Simulation summary

| crystal | system | theory | closest nonbonded contact between adsorbate Cl and surface Si [angstrom] | maximum change in Si–Cl bond length upon adsorption [angstrom] |
|---|---|---|---|---|
| SiMe3Cl adsorbed on α-cristobalite SiO2(101) with 4.9 F per nm² | molecular adsorbate, areal density 0.61 nm⁻² | r2SCAN+rVV10 | 3.59 | 0.015 |